First-principles data

formula & symmetry & case & theory & result & measured \\
\hline
Cd1 Mg1 S1 Te1 & R3m, No. 160 & - & PET-OMAD-S (machine-learned potential) & formation energy -0.79 eV/atom & - \\
Ga1 Ti5 & Cmmm, No. 65 & +1% uniaxial strain parallel to [001] & HSE06 & volume 16.6 Å³/atom & - \\
Al5 Cu1 & P4/mmm, No. 123 & - & r²SCAN & phonon-limited resistivity at 300 K 4.2 μΩ cm & - \\
wurtzite boron nitride & - & (11-20) in-plane biaxial strain of +1% & TASK & calculated band gap 6.25 eV & unstrained BN (hexagonal (h-BN), P63/mmc): band gap = 5.8 eV (reflection) \\
Ga1 In5 S3 Se3 & P3m1, No. 156 & (0001) in-plane biaxial strain of +0.75% & r²SCAN+rVV10 & calculated band gap 0.82 eV & - \\
Ag2Zn3 & R-3m & - & HSE06 & formation energy -0.05 eV/atom & - \\
Ba1 Ni2 Si2 & C2/m, No. 12 & - & r²SCAN & density 5.232 g/cm³; mean distance to the nearest neighbour 2.464 Å; lattice constant a 5.317 Å; lattice constant b 6.455 Å; lattice constant c 6.127 Å; β of the conventional cell 110.2 ° & - \\
Cd1 Mg1 Te3 Zn1 & P6$_{3}$mc, No. 186 & - & N12-SX & calculated smallest direct gap 1.894 eV & - \\
Ag2 S2 Sr1 & P-3m1, No. 164 & - & WC & hole mass (harmonic mean over directions) 0.313 m_e & - \\
IrBiSe & P213 & on the lattice of IrBiS & r²SCAN & calculated smallest direct gap 1.327 eV & - \\
Al1 Cu1 Mo3 Nb3 & Pmm2, No. 25 & - & PET-OMat-S (machine-learned potential) & bulk modulus 173 GPa & - \\
IrAsTe & Pmn21 & -2% biaxial strain in the (100) plane & SevenNet-0 (machine-learned potential) & energy relative to the unstrained cell 7.865 meV/atom; mean in-plane stress, positive in tension -3.037 GPa & - \\